r2SCAN+D4 gives C2H6Zn (P21/c, monoclinic) (pressurized to 1 GPa) a cell volume per atom of 9 Å³ per atom.

GGA-PBEsol predicts that KAlF4 (P4/mbm) has a total (electronic + ionic) dielectric constant of 9.

r²SCAN gives Hg3STe2 (P3m1, trigonal) a stiffness matrix element C44 of 10.64 GPa, a Poisson's ratio (Voigt–Reuss–Hill average) of 0.373, a polycrystalline longitudinal elastic wave velocity v_l of 2.797 km s⁻¹, a shear sound speed (polycrystalline) of 1.260 km s⁻¹ and a Debye temperature from elastic constants of 132.7 K.

r2SCAN+D3(BJ) predicts that Hf2SnS4Se2 (P3m1, trigonal) (ε_biax = +0.75% in the (0001) plane) has a photon energy at which the absorption coefficient reaches 10 μm⁻¹ of 2.179 eV, a spectral reflectance at 589 nm of 33.08 %, a n(589 nm) of 3.671, an extinction coefficient at 589 nm of 0.352, a n(193 nm) of 2.514 and an extinction coefficient at 193 nm of 1.884.

SCAN gives CaPt2GaSi (P4/nmm, tetragonal) a density of states N(E) averaged over approximately E_F ± 0.2 eV of 0.516 states/eV per atom.

M11 gives AgGa3AsPSe2 (P2, monoclinic) (chemically ordered, P2) a computed band gap of 5.6 eV.

r2SCAN+rVV10 gives SnBiSbTe4 (P21/m) a cell volume per atom of 34 Å³ per atom.

v2-sregTM predicts that ordered WVS0.5Te3.5 (P3m1, trigonal) has a net spin moment of 0.2 μB per atom.